DFT results

Crystal & Space group & Case & Method & Remark & Computed band gap [eV] \\
\hline
Cu2CoSiO5 & C2/m, no. 12 & - & HSE06 hybrid DFT & doubtful & 1.27 \\
Cs2TeCl4Br2 & I4/mmm, no. 139 & (100) facet, 11.3 Å film & HSE06 hybrid DFT & - & 3.24 \\
KIrS2 & P-3m1 & (11-20) surface, 11.0 Å film & HSE06 hybrid DFT & - & 1.38 \\
CaY2HfP4 & P2/m & - & DFT-LDA & - & 0.00 \\